Simulation summary

CsRbPb2Cl6 (Pmn21) by DFT-PBEsol → bulk modulus 17 GPa